compound; space group; system; method; remark; result; experimental value
V3TaNb2C6; No. 2; tungsten-for-niobium substitution, 1/4 substitution; PET-OMAD-S (machine-learned potential); -; substitution energy 1.33 eV; -
TaPd2Zn; -; film with its surfaces parallel to the (110) planes, thickness ≈ 8 Å; HSE; -; theoretical energy gap 0.00 eV; -
Mg2GeSiO6; No. 14; (010) slab, t_film = 10.1 Å; MS0; -; theoretical minimum vertical band gap 3.454 eV; -
2H-CuAlO2; No. 194; tellurium-for-copper substitution, 1/8 substitution; MS0; doubtful; "total spin magnetic moment of the cell 0.126 μB; maximum atom-resolved spin moment 0.029 μB"; -
Cd2Zn3S4Se; No. 44; -; HISS; -; "theoretical minimum vertical band gap 2.746 eV; direction-averaged hole mass m_h (harmonic mean) 0.479 mₑ"; -
La2FeAlO6; No. 87; neutral vacancy on the iron sublattice, 40-site supercell; GGA-PBEsol; not the ground state; "total spin magnetic moment of the cell 6 μB; maximum atom-resolved spin moment 1.621 μB"; -
Cu3TaSe2Te2; No. 35; -; HSE; -; "theoretical maximum bandgap in the neighbourhood of the Fermi energy 1.894 eV; theoretical energy of the lowest unoccupied state relative to the highest occupied state 1.894 eV"; -
Cd3Hg2Zn2S7; No. 160; phosphorus-for-sulfur substitution (next to 3 Cd and 1 Hg), 3.57% P doping; GAM; doubtful: the moment doesn't fit the electron count, so bands are partly filled on this k-mesh; "theoretical maximum bandgap in the neighbourhood of the Fermi energy 0.671 eV; theoretical energy of the lowest unoccupied state relative to the highest occupied state 0.000 eV"; -
Ti2NbAl9; No. 71; (001) slab, t_film = 11.5 Å; r²SCAN; -; "avg. NN distance r_NN 2.704 Å; film thickness t from the outermost nuclear positions 9.652 Å; shortest interatomic distance 2.691 Å"; -
NbPd14Al; No. 123; neutral vacancy on the palladium sublattice (site 4 of 5), 32-site supercell; HSE; -; density of states within about 0.4 eV of the Fermi energy 0.551 states/eV per atom; -
CaCu2Al; No. 194; (10-10) slab, t_film = 10.9 Å; N12; -; vacuum work function 2.99 eV; -
ZrSHCl; R3m; neutral Cl vacancy, 28-atom cell; HSE06+D3(BJ); -; "theoretical energy of the lowest unoccupied state relative to the highest occupied state 0.915 eV; total spin magnetic moment of the cell 1 μB; maximum atom-resolved spin moment 0.140 μB"; -
TiTa2AlC2; No. 194; tin-for-aluminum substitution, 1/8 substitution; r2SCAN+SOC; doubtful: it includes the strain energy of another functional's geometry; substitution energy 0.78 eV; -
SrCaY4S8; R3m; neutral O interstitial, 28-atom cell; r²SCAN; -; "theoretical maximum bandgap in the neighbourhood of the Fermi energy 2.855 eV; theoretical energy of the lowest unoccupied state relative to the highest occupied state 2.855 eV"; -
GaAl5N3P3; No. 156; germanium-for-phosphorus substitution (next to 4 Al), 1/12 substitution; r²SCAN; doubtful; substitution energy 2.32 eV; -
rhombohedral Ni3Se2; No. 155; -; r2SCAN+rVV10; -; formation enthalpy -0.30 eV per atom; formation enthalpy = -179.5 kJ/mol (298.15 K, direct reaction calorimetry)
Sr2IrNi; No. 160; -; r²SCAN; -; density of states within about 0.4 eV of the Fermi energy 1.138 states/eV per atom; -
Rb2AuCl; No. 166; (10-10) slab, t_film = 6.8 Å; r²SCAN; -; surface energy per unit area 0.31 J/m²; -
Cs2RbI3; No. 71; (100) slab, t_film = 8.0 Å; HSE12s; doubtful: it includes the strain energy of another functional's geometry; surface energy per unit area 0.16 J/m²; -
Y3ZnGa2; No. 123; (110) slab, t_film = 7.4 Å; HSE12s; doubtful: the cell's symmetry or starting geometry may have kept it from a lower structure; density of states within about 0.2 eV of the Fermi energy 0.678 states/eV per atom; -
ordered Sn0.5Ge0.5; No. 160; neutral vacancy on the tin sublattice (site 4 of 7), 42-site supercell; r²SCAN; -; "average nearest-neighbor outward relaxation at the defect site -0.542 Å; largest displacement of a host atom 0.616 Å"; -
InGaAl2Sb4; No. 38; neutral vacancy on the antimony sublattice (site 2 of 6), 32-site supercell; r²SCAN; -; "average nearest-neighbor outward relaxation at the defect site -0.237 Å; largest displacement of a host atom 1.194 Å"; -
Ta2Ru3Al; P4/mmm; -; MACE-MPA-0 (machine-learned potential); -; softest optical mode frequency at q = 0 (negative if unstable) 83.66 cm-1; -
InGa2AlO6; C2/c; (110) surface, 13.0 Å film; HSE; -; ionisation energy 7.75 eV; -